ordered Sb2S1.5Se1.5 (Pm) by PBE+D3(BJ) → hole mass (harmonic mean over directions) 0.546 m_e
HfO2 (P42/nmc) by SCAN (remark: doubtful: it includes the strain energy of another functional's geometry) → energy relative to the C2/m structure -29.85 meV/atom
Ba2YCu3O8 (P4/mmm) by r²SCAN → density of states within about 0.4 eV of the Fermi level 0.411 states/eV per atom
Al3Ta3N8 (Pm), -0.75% biaxial strain in the (001) plane by GGA-PBEsol → lattice constant a 7.834 Å, lattice constant b 3.279 Å, lattice constant c 8.037 Å, density 6.627 g/cm³, mean distance to the nearest neighbour 1.897 Å, shortest distance from N to its first shell of neighbours 1.843 Å
ordered Sn0.5Ge1.5SiN4 (Pm), +0.5% biaxial strain in the (001) plane by PBE+D3(BJ) → volume 12.4 Å³/atom
SiGe (Cm) by GGA-PBE → volume 21.9 Å³/atom
ZnSnO2 (P21/m) by PBEsol+D3 → calculated band gap 0.89 eV
Sb2Ge3O9, sheet, +1% uniaxial strain in its plane, at right angles to a shortest lattice vector by PBE0@PBE → ionization energy 7.75 eV
Pd2BiAs (P-6m2) by PET-OMAD-S (machine-learned potential) → elastic constant C44 20.23 GPa, Poisson's ratio (Hill average) 0.452, longitudinal speed of sound in a polycrystal 3.551 km/s, transverse speed of sound in a polycrystal 1.052 km/s, elastic Debye temperature 132.4 K
BaPbTi2O6 (I4mm), +2% biaxial strain in the (110) plane, other dimensions held by GGA-PBEsol (remark: doubtful: it relaxed to a cell whose proportions differ from the given one's by over 8%) → energy relative to the unstrained cell 7.659 meV/atom, mean in-plane stress, positive in tension 4.436 GPa
ordered In0.5Ga0.5AlSe3 (Pm) by PBE+D3(BJ) → calculated smallest direct gap 0.888 eV
CdBr2, freestanding sheet, on the lattice of CdCl2 by PET-MAD-S 1.6 (machine-learned potential) → lowest optical phonon at the zone centre (negative if imaginary) 74.80 cm⁻¹
Hf3Co4Ni2Si6 (F222) by GGA-PBEsol → formation energy -0.81 eV/atom
ordered AlSe0.75S0.25 (P3m1), +1% uniaxial strain along [11-20] by PBE+D3(BJ) → energy relative to the unstrained cell 0.627 meV/atom, uniaxial stress, positive in tension 0.857 GPa
LaLuGa2O6 (P4/mmm) by GGA-PBE → lowest optical phonon at the zone centre (negative if imaginary) -159.9 cm⁻¹, mean electronic relative permittivity 4.973, long-wavelength refractive index (mean over directions) 2.230, birefringence (extraordinary less ordinary index) 0.002
ordered Ga2P0.5Sb0.5Bi (I-42m), +4.5% uniaxial strain along [001] by PET-MAD-S 1.6 (machine-learned potential) → energy relative to the unstrained cell 9.486 meV/atom, uniaxial stress, positive in tension 2.468 GPa
Cd4SSe2Te (P3m1), +0.5% biaxial strain in the (0001) plane by PET-OMat-S (machine-learned potential) → energy relative to the unstrained cell 0.399 meV/atom, mean in-plane stress, positive in tension 0.391 GPa
CoCuAl2 (Fm-3m) by PET-OMat-S (machine-learned potential) → volume 12.4 Å³/atom
Zr2PtNiSn2 (R3m), -1.5% uniaxial strain along [1-100] by GGA-PBE (remark: doubtful) → mean electron effective mass 0.90 m_e
Pb6SeTe5 (P-3m1), +2% uniaxial strain along [11-20] by GGA-PBEsol → calculated band gap 0.43 eV
Pb2HfSnO6 (R3m) by MACE-MPA-0 (machine-learned potential) (remark: without LO-TO splitting) → highest zone-center phonon frequency 731 cm-1
ordered Ba0.5Sr0.5HfO3 (Fm-3m) by GGA-PBEsol → bulk modulus 175 GPa
RbCrTi3O8 (Cm) by PBE+U → formation energy -3.13 eV/atom
ordered Sn0.5Ge0.5Bi2Se4, freestanding sheet by DFT-LDA → calculated band gap 0.00 eV